Calculated properties

At the MACE-MPA-0 (machine-learned potential) level, TaSi₆CGe₆ (R3m) shows a lowest optical phonon at the zone centre (negative if imaginary) of 31.15 cm⁻¹.

According to PBEsol, Nb₂Mn₃Pd (P6₃/mmc) has a lowest optical phonon at the zone centre (negative if imaginary) of 78.78 cm⁻¹.

At the PET-OMAD-S (machine-learned potential) level, HgMg₄S₂Te₃ (R3m) shows a lowest optical phonon at the zone centre (negative if imaginary) of 17.21 cm⁻¹.

According to MACE-MPA-0 (machine-learned potential), Ti₄ZnCd (Pmmn) has a lowest optical phonon at the zone centre (negative if imaginary) of 78.34 cm⁻¹.

According to SevenNet-l3i5 (machine-learned potential), HfZr₂PdNi₃As₄ (Pm) has a lowest optical phonon at the zone centre (negative if imaginary) of 71.66 cm⁻¹.

At the SevenNet-l3i5 (machine-learned potential) level, MgRh₅P (P4/mmm) shows a lowest optical phonon at the zone centre (negative if imaginary) of 81.88 cm⁻¹.

According to rev-vdW-DF2, CuN2 (R-3m) (on the lattice of CuO2) has a lowest optical phonon at the zone centre (negative if imaginary) of 391.0 cm⁻¹.

At the SevenNet-l3i5 (machine-learned potential) level, CaInSbSe (R3m) shows a lowest optical phonon at the zone centre (negative if imaginary) of 30.49 cm⁻¹.

According to PET-OMat-S (machine-learned potential), NpIr₂Si₂ (P4/nmm) (+2.25% [001] uniaxial strain, lateral dimensions fixed) (remark: not the ground state) has a lowest optical phonon at the zone centre (negative if imaginary) of 60.37 cm⁻¹.

At the PBEsol level, Cs2InBr5 (P4/mmm) shows a lowest optical phonon at the zone centre (negative if imaginary) of 27.87 cm⁻¹, a mean electronic relative permittivity of 3.182 and a long-wavelength refractive index (mean over directions) of 1.784.

According to PET-MAD-S 1.6 (machine-learned potential), K4CuBr5 (R3m) has a lowest optical phonon at the zone centre (negative if imaginary) of -100.5 cm⁻¹.

According to PET-OMat-S (machine-learned potential), Hg3S2Se (P63mc) has a lowest optical phonon at the zone centre (negative if imaginary) of 16.93 cm⁻¹.

According to MACE-MPA-0 (machine-learned potential), ScPt5Sb (P4/mmm) has a lowest optical phonon at the zone centre (negative if imaginary) of 76.13 cm⁻¹.

At the PET-OMat-S (machine-learned potential) level, Pt8GaGe2 (Immm) shows a lowest optical phonon at the zone centre (negative if imaginary) of 42.49 cm⁻¹.

According to PET-MAD-S 1.6 (machine-learned potential), Hf₂RhHg₃ (P4mm) has a lowest optical phonon at the zone centre (negative if imaginary) of 45.73 cm⁻¹.

At the PBEsol level, SnSi₅ (R32) shows a lowest optical phonon at the zone centre (negative if imaginary) of 61.81 cm⁻¹.